First-principles data

ordered Ga0.75Al0.25As0.5Sb0.5 (P3m1) (-3% biaxial strain in the (11-20) plane) was studied in PET-MAD-S 1.6 (machine-learned potential), where its lowest optical phonon at the zone centre (negative if imaginary) equals 40.60 cm⁻¹.